When CoIr3 (Pmm2) is calculated with DFT-r2SCAN, the cobalt 3d occupation number per atom is 7.6, the barycentre of the filled part of the Co 3d band referenced to the Fermi energy is -2.92 eV, the iridium 5d occupation number per atom is 7.9 and the barycentre of the filled part of the Ir 5d band referenced to the Fermi energy is -3.92 eV.

When Ir2ScSi2 (I4/mmm) is calculated with DFT-r2SCAN, the scandium 3d occupation number per atom is 1.8, the barycentre of the filled part of the Sc 3d band referenced to the Fermi energy is -2.46 eV, the iridium 5d occupation number per atom is 8.1, the barycentre of the filled part of the Ir 5d band referenced to the Fermi energy is -3.91 eV, the silicon 3p occupation number per atom is 2.9 and the barycentre of the filled part of the Si 3p band referenced to the Fermi energy is -4.84 eV.

When LaCe2YS4 (P2/m) is calculated with DFT-r2SCAN, the lanthanum 5d occupation number per atom is 2.2, the lanthanum 4f occupation number per atom is 0.2, the barycentre of the filled part of the La 4f band referenced to the Fermi energy is -2.57 eV, the cerium 5d occupation number per atom is 2.1, the cerium 4f occupation number per atom is 1.3 and the barycentre of the filled part of the Ce 4f band referenced to the Fermi energy is -0.54 eV.

When Ti4SnBiN2 (P-6m2) is calculated with DFT-r2SCAN, the titanium 3d occupation number per atom is 2.8, the barycentre of the filled part of the Ti 3d band referenced to the Fermi energy is -2.45 eV, the tin 5s occupation number per atom is 1.5, the barycentre of the filled part of the Sn 5s band referenced to the Fermi energy is -7.73 eV, the tin 5p occupation number per atom is 2.9 and the barycentre of the filled part of the Sn 5p band referenced to the Fermi energy is -3.38 eV.

We ran r2SCAN+rVV10 on Ag2BaTe2 (P-1) and found that its silver 4d occupation number per atom is 9.9, its occupied Ag 4d band centre relative to the VBM is -4.13 eV, its barium 5p occupation number per atom is 6.0, its occupied Ba 5p band centre relative to the VBM is -13.60 eV, its tellurium 5s occupation number per atom is 1.8 and its occupied Te 5s band centre relative to the VBM is -10.96 eV.

When Au3LaBa (Cmcm) is calculated with DFT-r2SCAN, the barium 5p occupation number per atom is 6.0, the barycentre of the filled part of the Ba 5p band referenced to the Fermi energy is -13.95 eV, the lanthanum 5d occupation number per atom is 2.2, the barycentre of the filled part of the La 5d band referenced to the Fermi energy is -2.55 eV, the lanthanum 4f occupation number per atom is 0.2 and the barycentre of the filled part of the La 4f band referenced to the Fermi energy is -2.58 eV.

We ran DFT-r2SCAN on Co2YSiB (I4mm) and found that its yttrium 4d occupation number per atom is 2.2, its barycentre of the filled part of the Y 4d band referenced to the Fermi energy is -3.17 eV, its cobalt 3d occupation number per atom is 7.9, its barycentre of the filled part of the Co 3d band referenced to the Fermi energy is -2.14 eV, its silicon 3p occupation number per atom is 2.9 and its barycentre of the filled part of the Si 3p band referenced to the Fermi energy is -3.65 eV.

When ZnPm6Si2S14 (P3) is calculated with DFT-r2SCAN, the promethium 5d occupation number per atom is 1.8, the zinc 3d occupation number per atom is 10, the occupied Zn 3d band centre relative to the VBM is -6.03 eV, the silicon 3p occupation number per atom is 2.2, the sulfur 3p occupation number per atom is 4.7 and the occupied S 3p band centre relative to the VBM is -2.10 eV.

We ran r2SCAN+rVV10 on Bi2YK3Se6 (C2/m) and found that its potassium 3p occupation number per atom is 6.0, its occupied K 3p band centre relative to the VBM is -13.23 eV, its yttrium 4d occupation number per atom is 1.7, its bismuth 6s occupation number per atom is 2.0, its occupied Bi 6s band centre relative to the VBM is -9.71 eV and its bismuth 6p occupation number per atom is 2.2.

We ran DFT-r2SCAN on Cu2PdTe4 (Imma) and found that its tellurium 5p occupation number per atom is 4.3 and its barycentre of the filled part of the Te 5p band referenced to the Fermi energy is -3.20 eV.

We ran DFT-r2SCAN on Eu5Nb4O15 (P-3m1) and found that its oxygen 2p occupation number per atom is 4.8 and its barycentre of the filled part of the O 2p band referenced to the Fermi energy is -5.32 eV.

We ran r2SCAN+rVV10 on C16H16N2S2 (P-1) and found that its sulfur 3p occupation number per atom is 4.4 and its occupied S 3p band centre relative to the VBM is -1.27 eV.